DFT results

CaYIrGa [Amm2] / DFT (r2SCAN) / ΔE_f -0.67 eV per atom
Ba2CuTeO6 [C2/m] / DFT (r2SCAN) / ΔE_f -2.00 eV per atom
BaPaNbO₆ [P3̄1c] / DFT (r2SCAN) / ΔE_f -3.40 eV per atom
Hg₃MoSe₂F₆ [P1̄] / r2SCAN+U / ΔE_f -1.73 eV per atom
FeAu5 [P-62m] / DFT (r2SCAN) / ΔE_f 0.06 eV per atom
tetragonal Pr₂MoO₆ [I4₁/acd] / DFT (r2SCAN) / ΔE_f -3.10 eV per atom
Er₃NiGaS₇ [P6₃] / DFT (r2SCAN) / ΔE_f -1.75 eV per atom
Nb₂V₃P₂ [C2/m] / DFT (r2SCAN) / ΔE_f -0.80 eV per atom
Ba₄SrInAl₅ [P6̄m2] / DFT (r2SCAN) / ΔE_f -0.36 eV per atom
Ti₃Zn₂Ga [Cmmm] / DFT (r2SCAN) / ΔE_f -0.37 eV per atom
Tb₃AcS₆ [P2₁/m] / r2SCAN+rVV10 / ΔE_f -2.48 eV per atom
ZrNbW₆ [P4/mmm] / DFT (r2SCAN) / ΔE_f 0.02 eV per atom